BiFNbO7Ta [Amm2] / rMS-RPBEl / volume: 13.1 Å³ per atom
AuBaFSe [P4/nmm] / DFT (LDA) / electron effective mass: 0.20 electron masses
Hf3Co2Pd2Si5 [Pmm2] / DFT-PBEsol / density of states within about 0.4 eV of the Fermi level: 0.461 states/eV per atom
Tl8Al [I4/mmm], on the lattice of In8Al / DFT-PBEsol / density of states within about 0.2 eV of the Fermi level: 0.423 states/eV per atom
BaPdS3 [P63/mmc] / DFT-PBEsol / lowest optical phonon at the zone centre (negative if imaginary): 12.40 cm⁻¹
C2Nb3P2Zr [P3m1] / HSE12s+SOC / calculated band gap: 0.00 eV
AlCuGaPt [F-43m] / PET-OMat-S (machine-learned potential) / lowest optical phonon at the zone centre (negative if imaginary): 90.33 cm⁻¹
Al4As3B2Sb3 [P3m1] / DFT (r2SCAN) / volume: 22.5 Å³ per atom
AsNO [I212121] / hybrid DFT (HSE06) / volume: 15.1 Å³ per atom
Ga5AlN2As4 [Cm], +1.5% uniaxial strain along [001] / PET-OMAD-S (machine-learned potential) / energy relative to the unstrained cell: 1.278 meV/atom / uniaxial stress, positive in tension: 1.603 GPa
Nb2Co3Al3 [P4mm] / AM05 / calculated band gap: 0.00 eV
Ac4GeI4Si [P2/m], under biaxial strain of +2.4% in the (001) plane, other dimensions fixed / B1WC / calculated smallest direct gap: 1.131 eV
Al4As4Bi3In3 [R3m], pressurized to 4 GPa / DFT (r2SCAN) / volume: 27.2 Å³ per atom
Ca3Ga2O6 [I4/mmm] / evGW0@r²SCAN / median energy of the optical transitions: 10.93 eV
Al5PbRu6 [Cmmm] / DFT (r2SCAN) / density: 9.324 g/cm³ / mean distance to the nearest neighbour: 2.584 Å / lattice constant a: 4.294 Å / lattice constant b: 12.90 Å / lattice constant c: 6.098 Å / mean distance from the Pb site to its 8 nearest neighbours: 2.685 Å
Ru2CoPt4Cu [P4/mmm] / r²SCAN-L / density of states within about 0.2 eV of the Fermi level: 0.973 states/eV per atom / spin polarisation near the Fermi level: -18.02 % / largest spin moment on one atom: 1.983 μB
Mg4Pt2GaSn [P-6m2], -0.5% uniaxial strain along [1-100] / SevenNet-0 (machine-learned potential) / energy relative to the unstrained cell: 0.088 meV/atom / uniaxial stress, positive in tension: -0.290 GPa
Al5As5B2P2 [R3m], under biaxial strain of +3% in the (0001) plane, other dimensions fixed / vdW-DF-C09 / calculated smallest direct gap: 0.378 eV
La8Pt2S3Se2Te [C2/m], (100) biaxial strain, ε = -2.25% / HISS / density of states within about 0.4 eV of the Fermi level: 0.436 states/eV per atom / energy relative to the unstrained cell: 17.03 meV/atom / mean in-plane stress, positive in tension: -4.685 GPa
Sc4Se5Te [C2], under uniaxial strain of +3.6% in the [100] direction / DD-RSH-CAM / calculated smallest direct gap: 1.962 eV
C4H11NO2Te [Pmn21], pressurized to 1.5 GPa / r²SCAN+D3(BJ) / longest distance from H to its first shell of neighbours: 1.095 Å / change in volume: -9.851 %
AgBaScTe3 [Cmcm] / PET-OMAD-S (machine-learned potential) / volume: 29.5 Å³ per atom
C4NTa5 [R-3m] / hybrid DFT (HSE06) / formation energy: -0.79 eV per atom
BBiOV [P4/nmm] / DFT-PBEsol / reflectance at 589 nm: 66.16 % / refractive index at 589 nm: 3.498 / extinction coefficient at 589 nm: 4.595 / refractive index at 193 nm: 0.822 / extinction coefficient at 193 nm: 1.817
Ga2Sc3N5 [C2/m] / GW (G0W0@PBE) / calculated band gap: 2.09 eV
KMg4As3 [R-3m], on the lattice of KMg4Sb3 / MS2 / electron effective mass: 0.12 electron masses
PbGe4 [R-3m], on the lattice of SnGe4 / r²SCAN+rVV10 / density of states within about 0.2 eV of the Fermi level: 0.217 states/eV per atom
AlO4W [C2/m] / DFT (r2SCAN) / formation energy: -2.74 eV per atom
Co2Ni5Sn [I4/mmm], pressurized to 2.5 GPa / DFT-PBEsol / lattice constant a: 3.565 Å / lattice constant c: 14.23 Å / density: 9.731 g/cm³ / mean distance to the nearest neighbour: 2.442 Å / shortest distance from Sn to its first shell of neighbours: 2.521 Å / longest distance from Sn to its first shell of neighbours: 2.615 Å
MnV11 [Immm] / DFT (r2SCAN) / bulk modulus: 202 GPa
C4H3BrN2 [P21/c], pressurized to 6 GPa / r²SCAN+D3(BJ) / calculated smallest direct gap: 3.247 eV
PAt3 [R-3], on the lattice of AsAt3 / r²SCAN+D3(BJ) / shear modulus (Hill average): 7.49 GPa / Young's modulus (Hill average): 17.54 GPa / elastic constant C11: 21.11 GPa / elastic constant C12: 3.93 GPa / elastic constant C13: 4.13 GPa